{"compound": "BaCaCdAsBi", "space_group": "Cmc2₁, orthorhombic", "system": "(100) surface plane, thickness t = 6.8 Å", "method": "PBEsol", "EA [eV]": 3.5}